Calculated properties

According to PBE+D3, Zn substituting for Al in AlBN2 (P-4m2) (1 in 8) has a maximum site-projected spin moment of 0.178 μ_B.

At the DFT (PBEsol) level, cubic EuO (Fm3̄m, cubic) shows a maximum site-projected spin moment of 6.516 μ_B. Experiment gives it an ordered moment of 6.9 μB (rock salt, for Eu).

At the DFT (r2SCAN) level, the tetragonal TiVO₄(1 0 0) surface (I4̄m2, tetragonal) (slab thickness = 5.7 Å) shows a maximum site-projected spin moment of 0.792 μ_B.

According to PBE+D3(BJ), a sheet of MnBi2Se2Te2 (R-3m) (1 layer) has a maximum site-projected spin moment of 4.149 μ_B.

At the DFT (PBEsol) level, neutral antisite As on the In sublattice (AsIn) (site 3 of 4) in monoclinic In₄AlAs₅ (Cm, monoclinic) (calculated in a cell of 30 atoms) shows a maximum site-projected spin moment of 0.000 μ_B.

According to DFT (r2SCAN), tetragonal CoZnTe₂ (P4̄m2, tetragonal) (+3% biaxial strain in the (001) plane) has a maximum site-projected spin moment of 2.118 μ_B.

At the DFT (PBEsol) level, orthorhombic Hf₂Zr₄TiNbO₁₆ (Imm2, orthorhombic) shows a maximum site-projected spin moment of 0.333 μ_B and an energy of mixing ΔE_mix (reference states: HfZr₂TiO₈ and HfZr₂NbO₈, both in space group Cmm2) of -4.949 meV atom⁻¹.

At the DFT (PBE) level, Sb on the Pb site (SbPb) (4-fold site) in monoclinic Pb₃ZrTi₂O₉ (Pm, monoclinic) (sublattice concentration 1/6) shows a maximum site-projected spin moment of 0.367 μ_B.